Computed values

When TiIr [P4/mmm] is calculated with r2SCAN+rVV10, the mean density of states in a window of roughly ±0.2 eV centred on EF is 0.875 states/eV per atom and the mean carrier speed at the Fermi energy is 4.490 10⁵ m/s. We ran HSE06 hybrid DFT on Hg6Cu [R-3m] and found that its mean density of states in a window of roughly ±0.2 eV centred on EF is 0.245 states/eV per atom.